First-principles data

Crystal, System, Method, Remark, "Maximum harmonic wavenumber ν̃_max of the defect atoms, host held fixed [1/cm]", q_Bader of that N [e]
"nitrogen-on-oxygen substitutional defect in InGaZnO4 (amorphous, 3 K/ps cooling)", "charge -1, as a nitride ion, with N bonded to Ga at 1.87 Å, Zn at 1.95 Å, Zn at 1.96 Å, In at 2.16 Å", r²SCAN, a learned potential made the glass, 673, -1.55